Calculations on the reaction SiH2OH* → SiHOH* + H* on Mo/Si-terminated tetragonal MoSi2(110) with optB88-vdW//rev-vdW-DF2 (remark: not checked against measurements) yield a reaction energy (each species adsorbed separately) of -0.10 eV. With rev-vdW-DF2, we obtain for the loss of one H atom from adsorbed CH3CH(CH3)NH2 to the Co/Si-terminated CoSi2(110) surface, leaving CH3CH(CH3)NH* and H* (remark: not checked against measurements) a reaction energy (each species adsorbed separately) of -0.41 eV. With optB88-vdW//rev-vdW-DF2, we obtain for BH3(a) → BH2(a) + H(a) on Ru(0001) precovered with 1.3 hexafluoroacetylacetonato ligands/nm² (1.59 nm² cell, hfac: hexafluoroacetylacetonate) (remark: not checked against measurements) a reaction energy (each species adsorbed separately) of 0.13 eV. With RPBE//rev-vdW-DF2, we obtain for the reaction C2H4* → 2 CH2* on Ir(100) (remark: not checked against measurements) a reaction energy (each species adsorbed separately) of 0.04 eV. Calculations on ZrBr2(ads) → ZrBr(ads) + Br(ads) on clean Si-terminated ZrSi2(021), axes c < a < b with optB88-vdW//rev-vdW-DF2 (remark: this method puts whole depositions too far uphill) yield a reaction energy (each species adsorbed separately) of 0.07 eV. Calculations on the reaction O-H* + O-Ni(iPr-amd)* → (O)2Ni* + HiPr-amd (later ligand exchange; following O-H* + Ni(iPr-amd)2 → O-Ni(iPr-amd)* + HiPr-amd; the grafted Ni is bonded to one O of the surface; iPr-amd = N,N'-diisopropylacetamidinato) on non-crystalline SiO2 with 4.1 surface OH per nm² (lateral cell area of 1.45 nm²) with HSE06-D3(BJ)//r2SCAN+rVV10 (remark: not checked against measurements; may be largely strain; one patch of a glass that a learned potential made) yield a reaction energy (to the separated products) of 2.26 eV, a reaction energy (to the adsorbed products, before desorption) of -0.47 eV and a desorption energy of the gaseous product of 2.72 eV. Calculations on the elementary step CH3NC(CH3)NCH2* + * → CH3NC(CH3)NCH* + H* on NiAl(100) with Al termination with rev-vdW-DF2 (remark: not checked against measurements) yield a reaction energy (each species adsorbed separately) of 0.48 eV. With r2SCAN+rVV10//rev-vdW-DF2, we obtain for the reaction SiH2Cl2* → SiHCl2* + H* on Si-terminated NbSi2(10-12) precovered with 5.2 I per nm² (1.53 nm² cell) (remark: not checked against measurements; the surface itself rearranges) a reaction energy (each species adsorbed separately) of -0.33 eV. Calculations on the reaction NH3* → NH2* + H* on Mo(321) precovered with 1.8 acac per nm² (1.67 nm² cell, acac: acetylacetonate) with rev-vdW-DF2 (remark: not checked against measurements; the layer has a lower arrangement that the search missed) yield a reaction energy (each species adsorbed separately) of -1.43 eV. Calculations on splitting of RhO(CH2CHCHCH2)* into co-products RhO* and CH2CHCHCH2* on the (100) face of rhodium with rev-vdW-DF2 (remark: this method puts whole depositions too far uphill) yield a reaction energy (each species adsorbed separately) of -0.02 eV. Calculations on the reaction N-H* + Sn(NMe2)4 → N-Sn(NMe2)3* + HNMe2 (first ligand exchange) on TiN(111) where the next N layer is entirely NH (lateral cell area of 0.93 nm²) with r2SCAN+rVV10 (remark: not checked against measurements) yield a reaction energy (from the separated reactants to the separated products) of -1.06 eV, a reaction energy (from the separated reactants to the adsorbed products, before desorption) of -1.51 eV and a desorption energy of the gaseous product of 0.45 eV. With rev-vdW-DF2 on r2SCAN+rVV10 geometries, we obtain for the reaction Ge-Se + HCl → Ge-Cl + H-Se of one molecule with one Ge-Se bond in amorphous GeSe (at one 2.41 Å bond picked for a low transition state, with the attacked Ge bonded to 1 Se and 3 Ge, and the leaving Se to 2 Ge at an angle of 113° to the bond) (remark: the same calculation in r2SCAN+rVV10 missed its lab check on reaction energies; a learned potential made the glass; the attacked bond doesn't fully break) a reaction energy (from the free gas and the empty glass, negative if favourable) of -0.09 eV. With rev-vdW-DF2, we obtain for the reaction of adsorbed NH3 with adsorbed Br to form adsorbed NH2 and adsorbed HBr on the Si-terminated (110) facet of Mo5Si3 (remark: not checked against measurements) a reaction energy (each species adsorbed separately) of 1.16 eV. Calculations on the reaction S-S + H2O → S-OH + H-S of one molecule with one S-S bond in amorphous GeS2 (at one 2.05 Å bond picked as typical, with the attacked S bonded to 1 S and 1 Ge, and the leaving S to 1 S and 1 Ge at an angle of 101° to the bond) with rev-vdW-DF2 on r2SCAN+rVV10 geometries (remark: the same calculation in r2SCAN+rVV10 missed its lab check on reaction energies; a learned potential made the glass) yield a reaction energy (from the free gas and the empty glass, negative if favourable) of 0.72 eV. With HSE06-D3(BJ)//r2SCAN+rVV10, we obtain for the etch step Cl2(g) → Cl (on 1 As) + Cl (on 1 In) (Cl2 breaking its Cl-Cl bond) on InAs(110) (clean surface) (1.57 nm² slab model) (remark: not checked against measurements) a reaction energy (from the separated reactants to the product) of -2.87 eV. With r2SCAN+rVV10//rev-vdW-DF2, we obtain for the reaction CHNH2* → NH2* + CH* on Al/Ru-terminated RuAl(110) (remark: not checked against measurements; the slab's lower magnetic state isn't used) a reaction energy (each species adsorbed separately) of -0.82 eV.